Computed values

FrRbS (space group R-3m) | rev-vdW-DF2 | crystal density 4.42 g/cc | ΔE vs. competing phases 40 meV atom⁻¹
Sr2CdGe3(PO4)6 (space group Cm) | r2SCANh | crystal density 4.14 g/cc | ΔE vs. competing phases 15 meV atom⁻¹
Na2Ta5N8 (space group P2/c) | r2SCAN meta-GGA | crystal density 10.05 g/cc | ΔE vs. competing phases 60 meV atom⁻¹ | cohesion energy 6.50 eV per atom | density of states at the Fermi level 0.20 per eV per atom
Ba7Ca16HgBr48 (space group Cm) | r2SCAN0 | crystal density 3.55 g/cc | ΔE vs. competing phases 34 meV atom⁻¹